First-principles data

At the r²SCAN+rVV10 with HSE06 band edges level, Be on Sn's site in Ag2BeSnSe4 in I-42m (in the growth that favours it most) (remark: further charges may be stable) shows a formation energy with Fermi level at valence band top (charge 0) of 1.02 eV and a formation energy with Fermi level at valence band top (charge -2) of 2.05 eV.
At the r²SCAN with HSE06 band edges level, Al on Zr's site in Na2Cu2ZrS4 in C2/m shows a unpaired electrons (charge 0) of 1 and a unpaired electrons (charge -1) of 0.00.
At the DD-RSH-CAM level, Zn on Cu's site in CuPN2 in I-42d shows a transition level above valence band (+1/0) of 4.08 eV and a transition level below conduction band (+1/0) of 0.05 eV.
According to r²SCAN+rVV10 with HSE06 band edges, oxygen substituting for nitrogen (O_{N}) in C9H5N3 in P2_1/c (Wyckoff 4e, x = 0.27, y = 0.08, z = 0.11) (remark: further charges may be stable) has a transition level above valence band (+1/0) of 1.25 eV and a transition level below conduction band (+1/0) of 1.88 eV.
According to HSE, S on O's site next to interstitial Li in monoclinic HfO2 in P21/c (remark: a level of S_O–Li_i may be missing) has a transition level above valence band (+3/+1) of 1.86 eV and a transition level below conduction band (+3/+1) of 3.83 eV.
At the r²SCAN+rVV10 level, a (1 2 1)-oriented surface of magnesium tin selenide Mg2SnSe4 in Pnma (top layer Se (out of 3 Se), then 2 Se (out of 3 Se) and Se, from the bulk band edges) shows an electron affinity of 4.61 eV.
At the HSE level, the vacancy-magnesium pair (v_{In}–Mg_{Zn}) in indium gallium zinc oxide in P2/m (ordered alloy) (remark: the host may rearrange around Mg_Zn–v_In(0); Mg_Zn–v_In(-2) can rearrange into a lower defect; Mg_Zn–v_In can rearrange into a lower defect) shows a transition level above valence band (0/-2) of 1.24 eV and a transition level below conduction band (0/-2) of 1.74 eV.
According to HSE, the hydrogen-vacancy pair (H_{i}–v_{Se}) in cubic zinc monoselenide has a binding energy (positive if they attract) (Fermi level at the valence band's top) of -0.65 eV, a binding energy (positive if they attract) (Fermi level at mid-gap) of 1.76 eV, a binding energy (positive if they attract) (Fermi level at the conduction band's bottom) of 1.54 eV and a binding energy (positive if they attract) (between neutral defects) of 1.97 eV.
According to r²SCAN, a (1 1 0)-oriented surface of Sc5CP2 in Pbam (top layer P, then 2 Sc and, on the other side, top layer Sc, then ScP) has a mean surface energy of 1.25 J/m² and a mean tensile surface stress averaged over directions of 1.5 N/m.
At the r²SCAN+rVV10 level, a (11-20)-oriented surface of HgCdTeS in R3m (top layer HgCdTeS, then HgCdTeS) shows a surface energy of 0.28 J/m2.
At the r²SCAN+rVV10 level, a (0 1 0)-oriented surface of mercury zinc telluride Hg2ZnTe3 in Cc (top layer HgTe, then HgTe, from the bulk band edges) shows an electron affinity of 4.92 eV.
According to r²SCAN+rVV10, the (012) surface of Sb2F13 in P-1 (ending in Sb over F) (remark: The work function lies outside the usual range, so it may be wrong) has a tensile surface stress averaged over directions of 0.1 N/m.
At the r²SCAN level, a (0 0 1)-oriented surface of Na2Li2B2O5 in Cmcm (top layer a half layer of NaO, then B, from the bulk band edges) shows an electron affinity of -0.33 eV.
According to r²SCAN with HSE06 band edges, an yttrium antisite on the calcium site (Y_{Ca}) in calcium yttrium oxide CaY2O4 in Cmcm (at the chemical potential limit most favorable to the defect) (remark: further charges may be stable) has a formation energy with Fermi level at valence band top (charge +1) of -4.54 eV and a formation energy with Fermi level at valence band top (charge 0) of 0.16 eV.
At the HSE level, the (011) surface of SbO(AsO4) in P212121 (ending in O over O, As and O, from the bulk band edges) shows an ionization energy of 9.78 eV.
Experiment gives Si (Fd-3m) a defect level above the valence band of 1.07 eV (for Sb, donor). Experiment gives Si (diamond, Fd-3m) a defect level below the conduction band of 0.039 eV (for Sb, donor). According to HSE, an antimony substitutional (Sb_{Si}) in 2H-elemental silicon has a transition level above valence band (+1/0) of 0.94 eV and a transition level below conduction band (+1/0) of 0.03 eV.
According to DD-RSH-CAM, a selenium antisite on the cadmium site (Se_{Cd}) in cadmium(II) selenide in P6_3mc (Wyckoff site 2a, x = 0, y = 0, z = 0) (remark: further charges may be stable) has a transition level above valence band (+2/+1) of 0.46 eV, a transition level below conduction band (+2/+1) of 1.60 eV, a transition level above valence band (+1/0) of 0.82 eV, a transition level below conduction band (+1/0) of 1.24 eV, a transition level above valence band (0/-2) of 2.02 eV and a transition level below conduction band (0/-2) of 0.03 eV.
At the r²SCAN level, a (1 0 1)-oriented surface of hafnium cobalt germanide HfCoGe in Pnma (top layer Ge, then 2 Hf) shows an outer atoms move out from slab middle (Ge) of 0.01 Å.
At the r²SCAN+rVV10 with HSE06 band edges level, a barium vacancy defect (v_{Ba}) in barium magnesium antimonide BaMg2Sb2 in P-3m1 shows a transition level above valence band (0/-1) of 0.03 eV, a transition level below conduction band (0/-1) of 1.33 eV, a transition level above valence band (-1/-2) of 0.12 eV and a transition level below conduction band (-1/-2) of 1.24 eV.
According to r²SCAN with HSE06 band edges, chlorine substituting for sulfur (Cl_{S}) in sulvanite copper niobium sulfide has an emission width at 300 K (hole capture at charge 0) of 0.28 eV.
At the HSE level, S_{i} migration in diamond-cubic germanium in Fd-3m (charge state 0) shows a migration barrier (in all three dimensions) of 1.54 eV.
At the r²SCAN+U level, a (0 0 1)-oriented surface of Co(VO)2(PO4)2 in P2_1/c (top layer O, then a half layer of P and 2 O, from the bulk band edges) shows an electron affinity of 5.27 eV.
According to r²SCAN+rVV10, the iron tantalum telluride Fe2TaTe3 in P2_1/m has a volume of 23.9 Å³/atom.
According to r²SCAN with HSE06 band edges, interstitial aluminum (Al_{i}) in 2H delafossite copper aluminum dioxide has a transition level above valence band (+3/+2) of 1.28 eV, a transition level below conduction band (+3/+2) of 2.21 eV, a transition level above valence band (+2/+1) of 1.74 eV, a transition level below conduction band (+2/+1) of 1.75 eV, a transition level above valence band (+1/0) of 2.65 eV and a transition level below conduction band (+1/0) of 0.85 eV.